{"compound": "c-elemental silicon", "system": "complex formed by a substitutional Ge dopant and a substitutional Zn dopant, charge +1, spin 3/2, about C3v symmetry, nucleus: Si with 3 Si at 2.35 to 2.36 Å and 1 Ge at 2.39 Å, 3.95 Å from the atom with the most spin, mean of 3 alike", "method": "HSE", "remark": "the ground state is unsure; probably depends on the cell's size; sensitive to the k-mesh; the isotropic part lacks core polarization", "A_iso(²⁹Si) [MHz]": 0.70, "silicon-29 dipolar hyperfine coupling constant (A∥ − A_iso)/2 [MHz]": -1.65}
{"compound": "4H-SiC", "space_group": "P63mc", "system": "interstitial C next to interstitial C, 4H polytype, charge +1, spin 1/2, about Cs symmetry, nucleus: Si with 4 C at 1.81 to 1.86 Å, 2.68 Å from the atom with the most spin", "method": "PBEsol on HSE06 geometries", "remark": "the isotropic part lacks core polarization", "A_iso(²⁹Si) [MHz]": -38.8, "silicon-29 dipolar hyperfine coupling constant (A∥ − A_iso)/2 [MHz]": -17.6}
{"compound": "α-quartz silicon dioxide", "system": "C atom occupying a Si lattice site, charge -1, spin 1/2, about C1 symmetry, nucleus: Si with 4 O at 1.61 to 1.63 Å, 2.63 Å from the atom with the most spin", "method": "PBEsol on HSE06 geometries", "remark": "this charge is never the stable one; the isotropic part lacks core polarization", "A_iso(²⁹Si) [MHz]": -18.5, "silicon-29 dipolar hyperfine coupling constant (A∥ − A_iso)/2 [MHz]": -2.17}
{"compound": "β-Si3N4", "space_group": "P63/m", "system": "Ti on Si's site next to a vacancy of N, charge -2, spin 1/2, on the N site with 3 Si at a mean 1.74 Å, about Cs symmetry, nucleus: Si with 4 N at 1.67 to 1.75 Å, 2.99 Å from the atom with the most spin, mean of 2 alike", "method": "DD-PBE0 on HSE06 geometries", "remark": "the isotropic part lacks core polarization", "A_iso(²⁹Si) [MHz]": -12.6, "silicon-29 dipolar hyperfine coupling constant (A∥ − A_iso)/2 [MHz]": -0.71}